First-principles data

Q: What does HSE06 at r2SCAN's lattice give for a boron-for-silicon substitution next to hydrogen at an interstitial site in beta-N4Si3 (charge 0, C1 symmetry, local vibrational mode: the 2nd highest of 4, a bend or wag of H across its bond to N)?
A: The vibrational frequency in the harmonic approximation is 1225 cm⁻¹.

Task: estimate the DFT (r2SCAN) result for an In atom (bonded to 6 O at 2.11 to 2.41 Å) in amorphous InGaZnO4 (a-InGaZnO4) (defect-free, melt-quenched sample 3) (remark: such values missed their lab check, which had only other elements; a learned potential made the glass; the sign means little, as η is near 1).
Answer: ¹¹⁵In quadrupole coupling C_Q (eQV_zz/h) -223 MHz and electric-field-gradient (EFG) asymmetry η 0.93